Calculated properties

| Formula | Symmetry | Functional | V/N [A^3/atom] |
|---|---|---|---|
| WTa3O8 | Pmmm | PBE | 11.9 |